At the ωB97M-V//PBE0-D3(BJ) level, gaseous NiHF shows a ΔE(BS singlet − triplet) of 56.7 kJ/mol.
At the r²SCAN-D4//PBE0-D3(BJ) level, gaseous MoCl4(NCMe)2 (NCMe: acetonitrile) shows a ΔE(BS singlet − triplet) of 30.9 kJ/mol.
According to r²SCAN-D4//PBE0-D3(BJ), gaseous CH2 has a ΔE(BS singlet − triplet) of 33.6 kJ/mol.
At the PBE0-D3(BJ) level, gaseous [VF4]2 (remark: a ground state's spin is unsure) shows a ΔE(BS singlet − triplet) of 0.2 kJ/mol.
According to PBE0-D3(BJ), gaseous CoI (remark: spin-orbit coupling is treated only roughly) has a ΔE(BS singlet − triplet) of 73.9 kJ/mol.
According to ωB97M(2)//PBE0-D3(BJ), gaseous MoCl4 has a ΔE(BS singlet − triplet) of 31.2 kJ/mol.
According to PBE0-D3(BJ), gaseous NiCp2 has a ΔE(BS singlet − triplet) of 39.6 kJ/mol.
At the PBE0-D3(BJ) level, gaseous [MoI5]2 (remark: a ground state's spin is unsure) shows a ΔE(BS singlet − triplet) of -0.6 kJ/mol.
At the ωB97M(2)//PBE0-D3(BJ) level, gaseous NiHI shows a ΔE(BS singlet − triplet) of 14.5 kJ/mol.
According to ωB97M(2)//PBE0-D3(BJ), gaseous Ru(iPr-fmd)2 (iPr-fmd: N,N'-diisopropylformamidinato) has a ΔE(BS singlet − triplet) of 27.5 kJ/mol.
According to ωB97M(2)//PBE0-D3(BJ), gaseous MoEt4 has a ΔE(BS singlet − triplet) of 37.7 kJ/mol.
According to ωB97M(2)//PBE0-D3(BJ), gaseous NiCl2(NH2Me) has a ΔE(BS singlet − triplet) of 21.8 kJ/mol.